Compound & Space group & Theory & D(E) averaged from about 0.2 eV below to about 0.2 eV above E$_{F}$ [states/eV per atom] \\
\hline
W$_{2}$P$_{3}$ & C2/m, No. 12 & HSE06 & 0.228 \\
Li$_{2}$IrBr$_{2}$Cl$_{4}$ & P$\bar{1}$, No. 2 & r²SCAN-L & 0.808 \\